DFT results

[DFT-PBEsol] wurtzite silicon carbide, B4-type starting model (remark: doubtful: it includes the strain energy of another functional's geometry): energy relative to the P3m1 structure = 3.83 meV/atom